DFT results

## γ-CrO(OH) [#36]
r2SCAN+rVV10 results
crystal density: 4.06 g/cc
ΔE vs. competing phases: 21 meV per atom
atomisation energy per atom: 4.91 eV/atom
observed: CrO(OH) (bracewellite, Pnma): density = 4.47 g/cm³ (single crystal)

## AgClF [#65]
r2SCANh results
enthalpy of formation: -0.87 eV/atom

## RbCu₃O₂ [#164]
DFT (r2SCAN) results
cell volume per atom: 19.4 Å³/atom

## CsTl₂PbCl₅ [#9], spin-restricted
DFT-PBE results
enthalpy of formation: -1.30 eV/atom

## SbNS2Cl6 [Immm]
r2SCAN+D4 results
crystal density: 2.66 g/cc
ΔE vs. competing phases: 75 meV per atom

## Na3AlZrBr10 [R3m]
hybrid DFT (HSE06) results
calculated minimum direct band gap: 4.02 eV

## Ti3Br8 [C2]
r2SCAN+rVV10 results
cell volume per atom: 26.6 Å³/atom

## Li₅OCl₃ [#123]
DFT (r2SCAN) results
rigidity modulus: 28.9 GPa
Young modulus: 71 GPa

## LaPt₂Tl [#51]
DFT (r2SCAN) results
net magnetic moment μ: 0.00 μB/atom

## NiPd₂Te₂ [#115]
DFT (r2SCAN) results
cell volume per atom: 19.3 Å³/atom

## Nb₅C₄S [#166]
DFT-PBE results
enthalpy of formation: -0.63 eV/atom

## Mn(NH₃)₂Br₂ [#12]
r2SCAN+rVV10 results
crystal density: 2.99 g/cc
ΔE vs. competing phases: -44 meV per atom
atomisation energy per atom: 3.42 eV/atom